At the binary-encounter-Bethe (BEB) theory on Hartree-Fock orbitals with an ωB97M-V threshold level, gaseous In(NH2)(NHtBu)2 (name: amidobis(tert-butylamido)indium) (remark: not checked against measurements) shows an electron-impact ionization rate coefficient (Maxwellian electrons, kT = 2 eV) of 7.9e-16 m³/s, an electron-impact ionization rate coefficient (Maxwellian electrons, kT = 3 eV) of 5.9e-15 m³/s, an electron-impact ionization rate coefficient (Maxwellian electrons, kT = 5 eV) of 3.8e-14 m³/s and an electron-impact ionization rate coefficient (Maxwellian electrons, kT = 10 eV) of 2.1e-13 m³/s.
At the binary-encounter-Bethe (BEB) theory on G0W0 levels//ωB97X-D3(BJ) level, gaseous GaMe2(hmds) (name: (bis(trimethylsilyl)amido)dimethylgallium) (remark: not checked against measurements) shows an electron-impact ionization rate coefficient (Maxwellian electrons, kT = 2 eV) of 9.2e-16 m³/s, an electron-impact ionization rate coefficient (Maxwellian electrons, kT = 3 eV) of 7.7e-15 m³/s, an electron-impact ionization rate coefficient (Maxwellian electrons, kT = 5 eV) of 5.2e-14 m³/s and an electron-impact ionization rate coefficient (Maxwellian electrons, kT = 10 eV) of 2.7e-13 m³/s.
According to binary-encounter-Bethe (BEB) theory on G0W0 levels//ωB97X-D3(BJ), gaseous GeCl3I (name: trichloroiodogermane) (remark: not checked against measurements) has an electron-impact ionization rate coefficient (Maxwellian electrons, kT = 2 eV) of 4.2e-16 m³/s, an electron-impact ionization rate coefficient (Maxwellian electrons, kT = 3 eV) of 3.8e-15 m³/s, an electron-impact ionization rate coefficient (Maxwellian electrons, kT = 5 eV) of 2.6e-14 m³/s and an electron-impact ionization rate coefficient (Maxwellian electrons, kT = 10 eV) of 1.4e-13 m³/s.
According to binary-encounter-Bethe (BEB) theory on G0W0 levels//ωB97X-D3(BJ), gaseous Ti(NH2)3 (name: triamidotitanium) (remark: not checked against measurements) has an electron-impact ionization rate coefficient (Maxwellian electrons, kT = 2 eV) of 7.4e-16 m³/s, an electron-impact ionization rate coefficient (Maxwellian electrons, kT = 3 eV) of 4.4e-15 m³/s, an electron-impact ionization rate coefficient (Maxwellian electrons, kT = 5 eV) of 2.3e-14 m³/s and an electron-impact ionization rate coefficient (Maxwellian electrons, kT = 10 eV) of 1e-13 m³/s.
According to binary-encounter-Bethe (BEB) theory on G0W0 levels//ωB97X-D3(BJ), gaseous TeH(SMe) (name: hydrido(methanethiolato)tellurium) (remark: not checked against measurements) has an electron-impact ionization rate coefficient (Maxwellian electrons, kT = 2 eV) of 8.6e-16 m³/s, an electron-impact ionization rate coefficient (Maxwellian electrons, kT = 3 eV) of 5.4e-15 m³/s, an electron-impact ionization rate coefficient (Maxwellian electrons, kT = 5 eV) of 2.8e-14 m³/s and an electron-impact ionization rate coefficient (Maxwellian electrons, kT = 10 eV) of 1.2e-13 m³/s.
At the binary-encounter-Bethe (BEB) theory on G0W0 levels//ωB97X-D3(BJ) level, gaseous SiHClBr2 (name: dibromochlorosilane) (remark: not checked against measurements) shows an electron-impact ionization rate coefficient (Maxwellian electrons, kT = 2 eV) of 3.2e-16 m³/s, an electron-impact ionization rate coefficient (Maxwellian electrons, kT = 3 eV) of 3.1e-15 m³/s, an electron-impact ionization rate coefficient (Maxwellian electrons, kT = 5 eV) of 2.1e-14 m³/s and an electron-impact ionization rate coefficient (Maxwellian electrons, kT = 10 eV) of 1.1e-13 m³/s.
At the binary-encounter-Bethe (BEB) theory on G0W0 levels//ωB97X-D3(BJ) level, gaseous VH(NHMe)3 (name: hydridotris(methylamido)vanadium) (remark: not checked against measurements) shows an electron-impact ionization rate coefficient (Maxwellian electrons, kT = 2 eV) of 9.1e-16 m³/s, an electron-impact ionization rate coefficient (Maxwellian electrons, kT = 3 eV) of 6.1e-15 m³/s, an electron-impact ionization rate coefficient (Maxwellian electrons, kT = 5 eV) of 3.4e-14 m³/s and an electron-impact ionization rate coefficient (Maxwellian electrons, kT = 10 eV) of 1.6e-13 m³/s.
According to binary-encounter-Bethe (BEB) theory on G0W0 levels//ωB97X-D3(BJ), gaseous BMe2(SiMe3) (name: dimethyl(trimethylsilyl)borane) (remark: not checked against measurements) has an electron-impact ionization rate coefficient (Maxwellian electrons, kT = 2 eV) of 5.3e-16 m³/s, an electron-impact ionization rate coefficient (Maxwellian electrons, kT = 3 eV) of 4.5e-15 m³/s, an electron-impact ionization rate coefficient (Maxwellian electrons, kT = 5 eV) of 3e-14 m³/s and an electron-impact ionization rate coefficient (Maxwellian electrons, kT = 10 eV) of 1.6e-13 m³/s.
At the binary-encounter-Bethe (BEB) theory on Hartree-Fock orbitals with an ωB97M-V threshold level, gaseous MnOBr (name: bromooxomanganese) (remark: not checked against measurements; its ionization threshold is unsure; spin-contaminated) shows an electron-impact ionization rate coefficient (Maxwellian electrons, kT = 2 eV) of 2e-16 m³/s.
At the binary-encounter-Bethe (BEB) theory on G0W0 levels//ωB97X-D3(BJ) level, gaseous SiI(NMe2)3 (name: tris(dimethylamino)iodosilane) (remark: not checked against measurements) shows an electron-impact ionization rate coefficient (Maxwellian electrons, kT = 2 eV) of 1.5e-15 m³/s, an electron-impact ionization rate coefficient (Maxwellian electrons, kT = 3 eV) of 9.7e-15 m³/s, an electron-impact ionization rate coefficient (Maxwellian electrons, kT = 5 eV) of 5.5e-14 m³/s and an electron-impact ionization rate coefficient (Maxwellian electrons, kT = 10 eV) of 2.6e-13 m³/s.
According to binary-encounter-Bethe (BEB) theory on G0W0 levels//ωB97X-D3(BJ), gaseous TaCl2Br (name: bromodichlorotantalum) (remark: not checked against measurements; a ground state's spin is unsure) has an electron-impact ionization rate coefficient (Maxwellian electrons, kT = 2 eV) of 6.8e-16 m³/s, an electron-impact ionization rate coefficient (Maxwellian electrons, kT = 3 eV) of 4.7e-15 m³/s, an electron-impact ionization rate coefficient (Maxwellian electrons, kT = 5 eV) of 2.7e-14 m³/s and an electron-impact ionization rate coefficient (Maxwellian electrons, kT = 10 eV) of 1.3e-13 m³/s.
At the binary-encounter-Bethe (BEB) theory on G0W0 levels//ωB97X-D3(BJ) level, gaseous ZnMe(SiMe3) (name: methyl(trimethylsilyl)zinc) (remark: not checked against measurements) shows an electron-impact ionization rate coefficient (Maxwellian electrons, kT = 2 eV) of 6.8e-16 m³/s, an electron-impact ionization rate coefficient (Maxwellian electrons, kT = 3 eV) of 4.9e-15 m³/s, an electron-impact ionization rate coefficient (Maxwellian electrons, kT = 5 eV) of 3e-14 m³/s and an electron-impact ionization rate coefficient (Maxwellian electrons, kT = 10 eV) of 1.5e-13 m³/s.
According to binary-encounter-Bethe (BEB) theory on Hartree-Fock orbitals with an ωB97M-V threshold, gaseous Ag(O2CH) (name: (formato)silver) (remark: not checked against measurements) has an electron-impact ionization rate coefficient (Maxwellian electrons, kT = 2 eV) of 1.7e-16 m³/s, an electron-impact ionization rate coefficient (Maxwellian electrons, kT = 3 eV) of 1.4e-15 m³/s and an electron-impact ionization rate coefficient (Maxwellian electrons, kT = 5 eV) of 1e-14 m³/s.
According to binary-encounter-Bethe (BEB) theory on G0W0 levels//ωB97X-D3(BJ), gaseous Co(OH) (name: hydroxocobalt) (remark: not checked against measurements; spin-contaminated) has an electron-impact ionization rate coefficient (Maxwellian electrons, kT = 2 eV) of 3.3e-16 m³/s, an electron-impact ionization rate coefficient (Maxwellian electrons, kT = 3 eV) of 2.1e-15 m³/s, an electron-impact ionization rate coefficient (Maxwellian electrons, kT = 5 eV) of 1.1e-14 m³/s and an electron-impact ionization rate coefficient (Maxwellian electrons, kT = 10 eV) of 4.7e-14 m³/s.
According to binary-encounter-Bethe (BEB) theory on G0W0 levels//ωB97X-D3(BJ), gaseous GeBr2I (name: dibromoiodogermyl radical) (remark: not checked against measurements) has an electron-impact ionization rate coefficient (Maxwellian electrons, kT = 2 eV) of 7.5e-16 m³/s, an electron-impact ionization rate coefficient (Maxwellian electrons, kT = 3 eV) of 5.8e-15 m³/s, an electron-impact ionization rate coefficient (Maxwellian electrons, kT = 5 eV) of 3.4e-14 m³/s and an electron-impact ionization rate coefficient (Maxwellian electrons, kT = 10 eV) of 1.5e-13 m³/s.
According to binary-encounter-Bethe (BEB) theory on G0W0 levels//ωB97X-D3(BJ), gaseous ZrCp(NH2) (name: amido(cyclopentadienyl)zirconium) (remark: not checked against measurements) has an electron-impact ionization rate coefficient (Maxwellian electrons, kT = 2 eV) of 3e-15 m³/s, an electron-impact ionization rate coefficient (Maxwellian electrons, kT = 3 eV) of 1.3e-14 m³/s, an electron-impact ionization rate coefficient (Maxwellian electrons, kT = 5 eV) of 5.2e-14 m³/s and an electron-impact ionization rate coefficient (Maxwellian electrons, kT = 10 eV) of 2e-13 m³/s.
According to binary-encounter-Bethe (BEB) theory on Hartree-Fock orbitals with an ωB97M-V threshold, gaseous VI4 (name: vanadium tetraiodide) (remark: not checked against measurements; its ionization threshold is unsure) has an electron-impact ionization rate coefficient (Maxwellian electrons, kT = 2 eV) of 9.6e-16 m³/s and an electron-impact ionization rate coefficient (Maxwellian electrons, kT = 3 eV) of 7.5e-15 m³/s.
According to binary-encounter-Bethe (BEB) theory on Hartree-Fock orbitals with an ωB97M-V threshold, gaseous WH2 (name: tungsten dihydride) (remark: not checked against measurements) has an electron-impact ionization rate coefficient (Maxwellian electrons, kT = 2 eV) of 5.6e-16 m³/s and an electron-impact ionization rate coefficient (Maxwellian electrons, kT = 3 eV) of 3.5e-15 m³/s.
According to binary-encounter-Bethe (BEB) theory on G0W0 levels//ωB97X-D3(BJ), gaseous CH2NMe2 (name: dimethylaminomethyl radical) (remark: not checked against measurements) has an electron-impact ionization rate coefficient (Maxwellian electrons, kT = 2 eV) of 7.2e-16 m³/s, an electron-impact ionization rate coefficient (Maxwellian electrons, kT = 3 eV) of 3.6e-15 m³/s, an electron-impact ionization rate coefficient (Maxwellian electrons, kT = 5 eV) of 1.8e-14 m³/s and an electron-impact ionization rate coefficient (Maxwellian electrons, kT = 10 eV) of 8.2e-14 m³/s.
According to binary-encounter-Bethe (BEB) theory on G0W0 levels//ωB97X-D3(BJ), gaseous Co(CO)2 (name: dicarbonylcobalt) (remark: not checked against measurements) has an electron-impact ionization rate coefficient (Maxwellian electrons, kT = 2 eV) of 6.5e-16 m³/s, an electron-impact ionization rate coefficient (Maxwellian electrons, kT = 3 eV) of 3.4e-15 m³/s, an electron-impact ionization rate coefficient (Maxwellian electrons, kT = 5 eV) of 1.6e-14 m³/s and an electron-impact ionization rate coefficient (Maxwellian electrons, kT = 10 eV) of 7.1e-14 m³/s.
According to binary-encounter-Bethe (BEB) theory on G0W0 levels//ωB97X-D3(BJ), gaseous MoCl3(NMe2) (name: trichloro(dimethylamido)molybdenum) (remark: not checked against measurements) has an electron-impact ionization rate coefficient (Maxwellian electrons, kT = 2 eV) of 6.9e-16 m³/s, an electron-impact ionization rate coefficient (Maxwellian electrons, kT = 3 eV) of 5.4e-15 m³/s, an electron-impact ionization rate coefficient (Maxwellian electrons, kT = 5 eV) of 3.4e-14 m³/s and an electron-impact ionization rate coefficient (Maxwellian electrons, kT = 10 eV) of 1.7e-13 m³/s.
According to binary-encounter-Bethe (BEB) theory on G0W0 levels//ωB97X-D3(BJ), gaseous Hf(CH2Ph)Cl3 (name: (benzyl)trichlorohafnium) (remark: not checked against measurements) has an electron-impact ionization rate coefficient (Maxwellian electrons, kT = 2 eV) of 8.4e-16 m³/s, an electron-impact ionization rate coefficient (Maxwellian electrons, kT = 3 eV) of 6.8e-15 m³/s, an electron-impact ionization rate coefficient (Maxwellian electrons, kT = 5 eV) of 4.4e-14 m³/s and an electron-impact ionization rate coefficient (Maxwellian electrons, kT = 10 eV) of 2.2e-13 m³/s.
At the binary-encounter-Bethe (BEB) theory on G0W0 levels//ωB97X-D3(BJ) level, gaseous AlMe3(NCMe) (name: (acetonitrile)trimethylaluminium) (remark: not checked against measurements) shows an electron-impact ionization rate coefficient (Maxwellian electrons, kT = 2 eV) of 6.9e-16 m³/s, an electron-impact ionization rate coefficient (Maxwellian electrons, kT = 3 eV) of 5.1e-15 m³/s, an electron-impact ionization rate coefficient (Maxwellian electrons, kT = 5 eV) of 3.1e-14 m³/s and an electron-impact ionization rate coefficient (Maxwellian electrons, kT = 10 eV) of 1.5e-13 m³/s.
At the binary-encounter-Bethe (BEB) theory on G0W0 levels//ωB97X-D3(BJ) level, gaseous Co(allyl)(CO)3 (name: (allyl)tricarbonylcobalt) (remark: not checked against measurements) shows an electron-impact ionization rate coefficient (Maxwellian electrons, kT = 2 eV) of 6e-16 m³/s, an electron-impact ionization rate coefficient (Maxwellian electrons, kT = 3 eV) of 4e-15 m³/s, an electron-impact ionization rate coefficient (Maxwellian electrons, kT = 5 eV) of 2.4e-14 m³/s and an electron-impact ionization rate coefficient (Maxwellian electrons, kT = 10 eV) of 1.3e-13 m³/s.